DFT results

DFT-r2SCAN gives an In atom (with a share of the trapped electrons; neighbours O at 2.06, 2.22, 2.23 and 2.37 Å; nearest metal In at 2.93 Å; 1.95 Å from the defect) at an O vacancy holding one H (charge -1; as H on metal; the missing O was bonded to 3 In; nearest metals In at 1.7 Å, In at 1.9 Å, In at 2.3 Å, Zn at 3.0 Å and In at 3.8 Å) in amorphous indium zinc oxide with an atomic In:Zn ratio of 5:1 (remark: such values missed their lab check, which had only other elements; a learned potential made the glass; it may ionize in a larger cell; metals trap two of the electrons, and in HSE06 such forms are almost never as stable as charge +1) a ¹¹⁵In quadrupolar coupling constant C_Q of -183 MHz and a ηQ of 0.89.
DFT-r2SCAN gives an In atom (bonded to 5 O; 2.93 Å from the defect) at an O vacancy holding two H (charge +2; as one H on metal and a hydroxyl; the missing O was bonded to 3 In and 1 Zn; nearest metals Zn at 1.8 Å, In at 2.2 Å, In at 2.3 Å, In at 2.8 Å and In at 3.0 Å) in amorphous indium zinc oxide with an atomic In:Zn ratio of 1:1 (remark: such values missed their lab check, which had only other elements; a learned potential made the glass) a ¹¹⁵In quadrupolar coupling constant C_Q of -77 MHz and a ηQ of 0.89.
DFT-r2SCAN predicts that an In atom (bonded to 5 O; to 6 O without the defect; 2.66 Å from the defect) at an O vacancy (charge 0; the missing O was bonded to 2 In, 1 Ga and 1 Zn; nearest metals Zn at 1.5 Å, Ga at 1.6 Å, In at 2.7 Å, In at 2.7 Å and Zn at 3.2 Å) in amorphous phase of In-Ga-Zn-O with 2:1:2 cation stoichiometry (remark: such values missed their lab check, which had only other elements; a learned potential made the glass) has a ¹¹⁵In quadrupolar coupling constant C_Q of -330 MHz and a ηQ of 0.41.
DFT-r2SCAN predicts that an In atom (bonded to 6 O; to 4 O without the defect; 2.61 Å from the defect) at interstitial H (charge +1; as a hydroxyl; nearest metals Ga at 2.5 Å, In at 2.6 Å, Zn at 2.7 Å, In at 2.8 Å and Ga at 2.8 Å) in amorphous phase of In-Ga-Zn-O with 2:3:1 cation stoichiometry (remark: such values missed their lab check, which had only other elements; a learned potential made the glass) has a ¹¹⁵In quadrupolar coupling constant C_Q of -264 MHz and a ηQ of 0.48.